Compound; System; Functional; Remark; Result
clean Si(100)-p(2×2) with buckled dimers; "Si atom (in C4H12NSi; bonded to 2 H and N, and to Si of the surface) of reacted SiH2(NEt2)2 (split into C4H12NSi (on Si) and C4H10N (on Si)), surface coverage 0.42 nm⁻²"; r2SCAN ΔSCF on r2SCAN+rVV10 geometries; "its lab check passed, but had no case like this; other products may be lower"; "Si 2p3/2 core-level binding energy (CLBE, from the surface's pre-adsorption vacuum level, aligned to one measured peak) 106.16 eV; Si 2p3/2 binding energy shift relative to the substrate peak 1.91 eV; Si 2p3/2 CLS in the initial-state approximation, relative to the substrate peak 1.02 eV; ΔBE_final(Si 2p3/2) vs. substrate peak 0.89 eV"
fluorinated m-HfO2(-111) at a coverage of 18.3 F atoms nm⁻²; Si atom (bonded to H and 3 C) of intact adsorbed SiHMe3, surface coverage 0.76 nm⁻²; HSE06 ΔSCF on r2SCAN+rVV10 geometries; "its lab check passed, but had no case like this; the surface is metastable, as it has a lower form; a bond of the surface opens"; Si 2p3/2 core-level binding energy (CLBE, from the surface's pre-adsorption vacuum level, aligned to one measured peak) 106.47 eV
bare (0001) β-Si3N4; "Si atom (bonded to 3 C and N; Si-C 1.86 to 1.88 Å, Si-N 1.88 Å) of intact adsorbed SiMe3(NHSiMe3), surface coverage 0.67 nm⁻²"; HSE06 ΔSCF on r2SCAN+rVV10 geometries; "its lab check passed, but had no case like this; the surface is metastable, as it has a lower form; at best metastable, as a reacted form is lower"; "Si 2p3/2 core-level binding energy (CLBE, from the surface's pre-adsorption vacuum level, aligned to one measured peak) 106.93 eV; Si 2p3/2 binding energy shift relative to the substrate peak 0.12 eV"
clean C54-TiSi2(001); Si atom (bonded to 3 H and Cl, and to Ti of the surface) of intact adsorbed SiH3Cl, surface coverage 0.64 nm⁻²; RPBE ΔSCF on r2SCAN+rVV10 geometries; "its lab check passed, but had no case like this; the thin slab distorts; the surface is metastable, as it has a lower form; at best metastable, as a reacted form is lower"; "Si 2p3/2 BE (vs. EF, one-point calibration to experiment) 100.44 eV; Si 2p3/2 binding energy shift relative to the substrate peak 1.36 eV"
hydroxylated α-Al2O3(0001), with 15.3 bridging OH per nm²; "Si atom (in Cl2Si; bonded to 2 Cl, and to 3 O of the surface) of the adsorbed product of the step O-H* + O-SiCl3* → (O)2SiCl2* + HCl (earlier: SiCl4 binds at O-H and loses Cl as HCl), coverage 0.73 per nm²"; r2SCAN ΔSCF on r2SCAN+rVV10 geometries; "its lab check passed, but had no case like this; the product may have lower forms"; Si 2p3/2 core-level binding energy (CLBE, from the surface's pre-adsorption vacuum level, aligned to one measured peak) 106.96 eV